Calculated properties

Formula  Case  Functional  Remark  log10(net TOF / s⁻¹) at 150 °C, without competing reactions  log10(net TOF / s⁻¹) at 250 °C, without competing reactions  log10(net TOF / s⁻¹) at 350 °C, without competing reactions  log10(net TOF / s⁻¹) at 450 °C, without competing reactions
methylated amorphous SiO2 (a model of SiOCH), with 2.8 Si-CH3 and 1.4 OH per nm², carrying the product of O-H* + Ru(EtCp)(dmpd) → O-Ru(EtCp)* + Hdmpd  reaction Ru(EtCp)* + H2 → RuH(EtCp)* + H* (with that H on an atom that held the fragment), in-plane cell area 1.45 nm², pressure of the gas 10 Pa  transition-state theory on ωB97M-V//r2SCAN+rVV10  not checked against measurements; one patch of a glass that a learned potential made; the precursor's own reaction is doubtful; the product can fall back, so it assumes a further step that takes 1 s; the slab may have a lower form  -15.3  -14.3  -13.7  -13.2